Calculated properties

Compound	Symmetry	System	Method	Result
Sc5AsSe5	C2/m, monoclinic	(100) surface plane, 5.7 Å thick	r²SCAN	surface formation energy 1.4 J m⁻²
FrNbF6	R-3, rhombohedral	(11-20) surface plane, 4.1 Å thick	HSEsol	calculated Eg^dir 7.604 eV